Calculated properties

An O atom (bonded to 3 In and 1 Zn; to 2 In and 1 Zn without the defect; 3.09 Å from the defect) at interstitial H (charge -1; as H on metal; nearest metals In at 1.8 Å, Ga at 2.8 Å, In at 3.1 Å, In at 3.1 Å and Zn at 3.2 Å) in underdense amorphous InGaZnO4 of density 4.75 g/cm³ was studied in DFT (r2SCAN) (remark: such values missed their lab check; a learned potential made the glass; usually not the lowest form at this charge), where its quadrupole coupling C_Q of ¹⁷O equals 2.39 MHz and its field-gradient asymmetry η equals 0.82.